With r2SCAN+rVV10, we obtain for Ge-substituted Hf$_{0.5}$Zr$_{0.5}$O$_2$ with the tetragonal P42/nmc structure and an Ge cation fraction of 6.25% (clamped to the polar phase's (001) plane at +2% biaxial strain, in its own lowest orientation, one quasi-random Hf15Zr15Ge2O64 cell) (remark: the tetragonal cell is distorted, and is tetragonal only on average) a mean Born effective charge of Ge of 3.97 e, a mean Born effective charge of Hf of 5.16 e, a mean Born effective charge of Zr of 5.24 e and a mean Born effective charge of O of -2.56 e.

Calculations on monoclinic (P21/c) ZrO2 with Ge on 6.25% of the cation sites (clamped to the polar phase's (001) plane at -2% biaxial strain, in its own lowest orientation, one quasi-random Zr30Ge2O64 cell) with r2SCAN+rVV10 yield a mean Born effective charge of Ge of 4.50 e, a mean Born effective charge of Zr of 5.29 e and a mean Born effective charge of O of -2.62 e.

Calculations on O-deficient Ge-doped monoclinic Hf$_{0.5}$Zr$_{0.5}$O$_2$ (P21/c), 3.12% of cations replaced by Ge and 1.56% of O sites vacant without charge compensation (stress-free, one quasi-random Zr16Hf15GeO63 cell) with r2SCAN+rVV10 yield a mean Born effective charge of Ge of 2.75 e, a mean Born effective charge of Hf of 5.18 e, a mean Born effective charge of Zr of 5.26 e and a mean Born effective charge of O of -2.61 e.